r2SCAN meta-GGA run on YMo6Se4S4 [P1] finished: yttrium electric field gradient (V_zz) = -9.29 ×10²¹ V/m², η_Q(Y) = 0.32
r2SCAN+U run on ordered Mg0.5Cd0.5NpO4 [Cmmm] finished: magnesium electric field gradient (V_zz) = 0.59 ×10²¹ V/m², η_Q(Mg) = 0.87, Mg quadrupolar coupling magnitude = 2.84 MHz, frequency of the uppermost Mg NQR line = 0.768 MHz, cadmium electric field gradient (V_zz) = -8.73 ×10²¹ V/m², η_Q(Cd) = 0.91
r2SCAN meta-GGA run on Nb2Ru5SiB2 [P4/mbm] finished: boron electric field gradient (V_zz) = -0.08 ×10²¹ V/m², η_Q(B) = 0.82, B quadrupolar coupling magnitude = 0.080 MHz, frequency of the uppermost B NQR line = 0.044 MHz
r2SCAN meta-GGA run on Ag2Mg(CO3)2 [C2/m] finished: silver electric field gradient (V_zz) = 5.86 ×10²¹ V/m², η_Q(Ag) = 0.04, magnesium electric field gradient (V_zz) = 0.41 ×10²¹ V/m², η_Q(Mg) = 0.05, Mg quadrupolar coupling magnitude = 1.98 MHz, frequency of the uppermost Mg NQR line = 0.595 MHz
r2SCAN+rVV10 run on EuSn2I6 [R-3m] finished: europium electric field gradient (V_zz) = -0.36 ×10²¹ V/m², η_Q(Eu) = 0.00, Eu quadrupolar coupling magnitude = 7.81 MHz, frequency of the uppermost Eu NQR line = 2.34 MHz, tin electric field gradient (V_zz) = 0.95 ×10²¹ V/m², η_Q(Sn) = 0.00
r2SCAN meta-GGA run on Fe2Ge [I4/mmm] finished: iron electric field gradient (V_zz) = -3.17 ×10²¹ V/m², η_Q(Fe) = 0.00, germanium electric field gradient (V_zz) = -6.44 ×10²¹ V/m², η_Q(Ge) = 0.00, Ge quadrupolar coupling magnitude = 30.5 MHz, frequency of the uppermost Ge NQR line = 5.09 MHz
r2SCAN meta-GGA run on Rb2BiNpO6 [Fm-3m] finished: rubidium electric field gradient (V_zz) = 0.00 ×10²¹ V/m², bismuth electric field gradient (V_zz) = 0.00 ×10²¹ V/m², neptunium electric field gradient (V_zz) = 0.00 ×10²¹ V/m², oxygen electric field gradient (V_zz) = 6.28 ×10²¹ V/m², η_Q(O) = 0.00, O quadrupolar coupling magnitude = 3.89 MHz
r2SCAN+rVV10 run on AgScP2S6 [P-31c] finished: phosphorus electric field gradient (V_zz) = -0.57 ×10²¹ V/m², η_Q(P) = 0.00, sulfur electric field gradient (V_zz) = 17.2 ×10²¹ V/m², η_Q(S) = 0.09, S quadrupolar coupling magnitude = 28.9 MHz, frequency of the uppermost S NQR line = 14.5 MHz
r2SCAN+rVV10 run on RbTl2AsBr6 [R-3] finished: arsenic electric field gradient (V_zz) = -0.36 ×10²¹ V/m², η_Q(As) = 0.00, As quadrupolar coupling magnitude = 2.71 MHz, frequency of the uppermost As NQR line = 1.35 MHz, bromine electric field gradient (V_zz) = 27.4 ×10²¹ V/m², η_Q(Br) = 0.20
r2SCAN+U run on MnSiF6 [R-3] finished: manganese electric field gradient (V_zz) = -0.48 ×10²¹ V/m², η_Q(Mn) = 0.00, Mn quadrupolar coupling magnitude = 3.86 MHz, frequency of the uppermost Mn NQR line = 1.16 MHz, silicon electric field gradient (V_zz) = -0.094 ×10²¹ V/m², η_Q(Si) = 0.00
r2SCAN meta-GGA run on Y4RuIr [P21/c] finished: ruthenium electric field gradient (V_zz) = -8.07 ×10²¹ V/m², η_Q(Ru) = 0.10, Ru quadrupolar coupling magnitude = 89.7 MHz, frequency of the uppermost Ru NQR line = 26.9 MHz
r2SCAN meta-GGA run on Y2TiPt4Si3 [P-4m2] finished: yttrium electric field gradient (V_zz) = -4.00 ×10²¹ V/m², η_Q(Y) = 0.81, titanium electric field gradient (V_zz) = 0.12 ×10²¹ V/m², η_Q(Ti) = 0.00, Ti quadrupolar coupling magnitude = 0.689 MHz, frequency of the uppermost Ti NQR line = 0.148 MHz
r2SCAN meta-GGA run on NbMnRu2 [P4/mmm] finished: niobium electric field gradient (V_zz) = 1.52 ×10²¹ V/m², η_Q(Nb) = 0.10, Nb quadrupolar coupling magnitude = 11.7 MHz, frequency of the uppermost Nb NQR line = 1.95 MHz, manganese electric field gradient (V_zz) = 1.01 ×10²¹ V/m², η_Q(Mn) = 0.08
r2SCAN meta-GGA run on LaNiPtSb2 [P4/nmm] finished: lanthanum electric field gradient (V_zz) = -2.58 ×10²¹ V/m², η_Q(La) = 0.00, La quadrupolar coupling magnitude = 12.9 MHz, frequency of the uppermost La NQR line = 2.76 MHz, nickel electric field gradient (V_zz) = -0.20 ×10²¹ V/m², η_Q(Ni) = 0.00
r2SCAN+rVV10 run on La2BC [C2/m] finished: boron electric field gradient (V_zz) = -1.91 ×10²¹ V/m², η_Q(B) = 0.07, B quadrupolar coupling magnitude = 1.87 MHz, frequency of the uppermost B NQR line = 0.938 MHz, carbon electric field gradient (V_zz) = -1.90 ×10²¹ V/m², η_Q(C) = 0.15
r2SCAN+rVV10 run on Na2SrBiH [P4/mmm] finished: hydrogen electric field gradient (V_zz) = 0.107 ×10²¹ V/m², η_Q(H) = 0.00, H quadrupolar coupling magnitude = 0.0074 MHz, frequency of the uppermost H NQR line = 0.0056 MHz
r2SCAN meta-GGA run on Ca3AgAl3Sn2 [P-62m] finished: calcium electric field gradient (V_zz) = -0.90 ×10²¹ V/m², η_Q(Ca) = 0.55, Ca quadrupolar coupling magnitude = 0.889 MHz, frequency of the uppermost Ca NQR line = 0.184 MHz, silver electric field gradient (V_zz) = -1.94 ×10²¹ V/m², η_Q(Ag) = 0.00
r2SCAN meta-GGA run on CaAgAl3 [Cmcm] finished: calcium electric field gradient (V_zz) = 1.57 ×10²¹ V/m², η_Q(Ca) = 0.03, Ca quadrupolar coupling magnitude = 1.55 MHz, frequency of the uppermost Ca NQR line = 0.332 MHz, silver electric field gradient (V_zz) = -6.56 ×10²¹ V/m², η_Q(Ag) = 0.30
r2SCAN+rVV10 run on AgMgBr3 [P-31m] finished: silver electric field gradient (V_zz) = 15.9 ×10²¹ V/m², η_Q(Ag) = 0.00, magnesium electric field gradient (V_zz) = 0.033 ×10²¹ V/m², η_Q(Mg) = 0.00, Mg quadrupolar coupling magnitude = 0.159 MHz, frequency of the uppermost Mg NQR line = 0.048 MHz
r2SCAN meta-GGA run on Ra2Lu(BO3)2Cl [P21/m] finished: lutetium electric field gradient (V_zz) = 10.7 ×10²¹ V/m², η_Q(Lu) = 0.29, Lu quadrupolar coupling magnitude = 904 MHz, frequency of the uppermost Lu NQR line = 192 MHz, chlorine electric field gradient (V_zz) = -1.15 ×10²¹ V/m², η_Q(Cl) = 0.92
r2SCAN meta-GGA run on Ba2Zn3Ga4Al [P-4m2] finished: barium electric field gradient (V_zz) = 3.93 ×10²¹ V/m², η_Q(Ba) = 0.37, Ba quadrupolar coupling magnitude = 22.4 MHz, frequency of the uppermost Ba NQR line = 11.5 MHz, aluminum electric field gradient (V_zz) = -1.59 ×10²¹ V/m², η_Q(Al) = 0.00
r2SCAN meta-GGA run on Zr2RuIr3Si4 [P-4m2] finished: zirconium electric field gradient (V_zz) = 2.76 ×10²¹ V/m², η_Q(Zr) = 0.15, Zr quadrupolar coupling magnitude = 11.7 MHz, frequency of the uppermost Zr NQR line = 3.50 MHz, ruthenium electric field gradient (V_zz) = 7.32 ×10²¹ V/m², η_Q(Ru) = 0.00
r2SCAN meta-GGA run on CaSnO3 [R-3c] finished: oxygen electric field gradient (V_zz) = 8.55 ×10²¹ V/m², η_Q(O) = 0.03, O quadrupolar coupling magnitude = 5.29 MHz, frequency of the uppermost O NQR line = 1.59 MHz
r2SCAN meta-GGA run on VMo2NiP4 [P-3m1] finished: vanadium electric field gradient (V_zz) = -1.85 ×10²¹ V/m², η_Q(V) = 0.16, V quadrupolar coupling magnitude = 2.32 MHz, frequency of the uppermost V NQR line = 0.497 MHz, molybdenum electric field gradient (V_zz) = -3.08 ×10²¹ V/m², η_Q(Mo) = 0.00
r2SCAN meta-GGA run on NiRh2Cu6 [P-1] finished: nickel electric field gradient (V_zz) = 4.03 ×10²¹ V/m², η_Q(Ni) = 0.29, Ni quadrupolar coupling magnitude = 15.8 MHz, frequency of the uppermost Ni NQR line = 8.00 MHz, rhodium electric field gradient (V_zz) = 5.29 ×10²¹ V/m², η_Q(Rh) = 0.78
r2SCAN+rVV10 run on C10H30N4NiO6 [P-1] finished: nickel electric field gradient (V_zz) = 6.67 ×10²¹ V/m², η_Q(Ni) = 0.09, Ni quadrupolar coupling magnitude = 26.1 MHz, frequency of the uppermost Ni NQR line = 13.1 MHz
r2SCAN meta-GGA run on YFe3Si2 [P63/mmc] finished: yttrium electric field gradient (V_zz) = -3.07 ×10²¹ V/m², η_Q(Y) = 0.00, silicon electric field gradient (V_zz) = 0.60 ×10²¹ V/m², η_Q(Si) = 0.00
r2SCAN meta-GGA run on paraelectric LiTaO3 finished: lithium electric field gradient (V_zz) = 0.25 ×10²¹ V/m², η_Q(Li) = 0.00, Li quadrupolar coupling magnitude = 0.242 MHz, frequency of the uppermost Li NQR line = 0.121 MHz, tantalum electric field gradient (V_zz) = -1.28 ×10²¹ V/m², η_Q(Ta) = 0.00
r2SCAN meta-GGA run on HfZr3Al8 [R3m] finished: hafnium electric field gradient (V_zz) = -0.48 ×10²¹ V/m², η_Q(Hf) = 0.00, Hf quadrupolar coupling magnitude = 39.5 MHz, frequency of the uppermost Hf NQR line = 8.46 MHz
r2SCAN meta-GGA run on ScAgAl [P63/mmc] finished: aluminum electric field gradient (V_zz) = 3.76 ×10²¹ V/m², η_Q(Al) = 0.00, Al quadrupolar coupling magnitude = 13.3 MHz, frequency of the uppermost Al NQR line = 4.00 MHz
r2SCAN meta-GGA run on YCuAu [P-6m2] finished: yttrium electric field gradient (V_zz) = -2.70 ×10²¹ V/m², η_Q(Y) = 0.00, copper electric field gradient (V_zz) = 7.34 ×10²¹ V/m², η_Q(Cu) = 0.00, Cu quadrupolar coupling magnitude = 39.0 MHz, frequency of the uppermost Cu NQR line = 19.5 MHz
r2SCAN+U run on CrPaF6 [I4/mmm] finished: chromium electric field gradient (V_zz) = 10.9 ×10²¹ V/m², η_Q(Cr) = 0.00, Cr quadrupolar coupling magnitude = 39.7 MHz, frequency of the uppermost Cr NQR line = 19.9 MHz